compound & space group & functional & net magnetic moment [μB/atom] \\
\hline
Ba2InBS5 & Pmc21 & r2SCAN & 0.00 \\
ScAlSi & Pnma, #62 & r2SCAN & 0.00 \\